Calculated properties

Q: What does PET-OMat-S+D3(BJ) (machine-learned potential) give for Na$_3$Cu$_3$P$_2$Se$_8$ [P1]?
A: The formation enthalpy is -0.4 eV atom⁻¹.